{"formula": "MnZr15O32", "sg": "P1", "xc": "r2SCAN meta-GGA", "frequency of the softest optical mode at the Brillouin-zone center [cm^-1]": 96}
{"formula": "MgZnS2", "sg": "P-4m2", "case": "Ag at an interstitial site (Ag(i))", "xc": "the study of a defect (r2SCAN, against HSE06's band edges)", "ΔHf of the defect at EF = E_VBM + Eg/2 in its most favorable growth limit [eV]": 1.75, "interstitial E_f at EF = Eg/2 (elemental chemical potential) [eV]": 1.75}
{"formula": "Y4Si3", "sg": "I-43d", "case": "compare: mixture", "xc": "RPBE", "electronic band gap from the Hammer–Hansen–Nørskov (RPBE) functional [eV]": 0.00}
{"formula": "Sc4NiZn", "sg": "F-43m", "xc": "r2SCAN meta-GGA", "minimum anti-site pair energy [eV]": 0.50}
{"formula": "Te2SO7", "sg": "Pmn2_1", "xc": "HSE06+D3", "enthalpy of formation [eV atom⁻¹]": -1.17}
{"formula": "Zr5RuSb2(110) surface", "sg": "Pbcn", "xc": "DFT (PBEsol)", "remark": "perhaps lowered by a distortion", "surface energy γ [J m⁻²]": 1.36}
{"formula": "BaYFeO4", "sg": "Pnma", "xc": "r2SCAN+U", "net magnetization [Bohr magnetons per atom]": 0.00}
{"formula": "CsZr2(AsO4)3", "sg": "R-3c", "xc": "r2SCAN meta-GGA", "r2SCAN electronic dielectric constant": 3.12}